hexagonal Nb1 Ni7 in No. 187, neutral vacancy on the Ni sublattice (V_Ni) (site 1 of 3), 24-atom cell, Nb-rich by HSE (remark: doubtful: it includes the strain energy of another functional's geometry) => formation energy E_f 1.45 eV
hexagonal Ca1 Ge3 Rh6 Sb1 in No. 187 by mBEEF => D(E) averaged from about 0.4 eV below to about 0.4 eV above EF 0.382 states/eV per atom
(100)-oriented triclinic Bi2 Hg1 Sn2 surface in No. 2, 17.6 Å film by HSE => calculated electronic band gap 0.00 eV
orthorhombic hafnium pentatelluride in No. 63, Sc atom occupying a Hf lattice site (Sc_Hf), 1 in 6 by r²SCAN+rVV10 => lattice parameter a 3.980 angstrom, b lattice parameter 14.86 angstrom, cell parameter along the c axis 13.68 angstrom, doped-site bond distance d_avg, averaged over the 8 nearest neighbours 2.992 angstrom, relative variation of the volume per atom 0.567 %
monoclinic Cd1 Hg1 Se1 Te3 Zn2 in No. 8 by Stillinger-Weber (force field) => S-wave velocity of the polycrystalline material 1.809 km/s, θD from the mean sound velocity 195.5 K
Pt2In3 in P-3m1, Cu substituting for In (6-fold site), 1 in 18 by r²SCAN => D(E) averaged from about 0.4 eV below to about 0.4 eV above EF 0.240 states/eV per atom
hexagonal Al1 C2 Zr5 in No. 187, neutral vacancy on the Al sublattice (V_Al), 32-atom cell by HSE => D(E) averaged from about 0.4 eV below to about 0.4 eV above EF 0.394 states/eV per atom
RuPt in R-3m, (10-11) surface, 4.7 Å film by GGA-PBEsol => D(E) averaged from about 0.2 eV below to about 0.2 eV above EF 1.308 states/eV per atom